Computed values

When Sb substituting for Pt (site 3 of 3) in TiPt3SSe7 (space group Cm) (substitution level 1/6) is calculated with rVV10 (remark: doubtful: it relaxed to a cell whose proportions differ from the given one's by over 8%), the density of states within about 0.4 eV of the Fermi level is 0.273 states/eV per atom.
We ran SevenNet-0 (machine-learned potential) on Cd6SSe5 (space group P31m) and found that its shear modulus (Hill average) is 13.13 GPa, its Young's modulus (Hill average) is 35.93 GPa, its elastic constant C11 is 64.09 GPa, its elastic constant C12 is 39.55 GPa, its elastic constant C13 is 32.95 GPa and its elastic constant C33 is 70.45 GPa.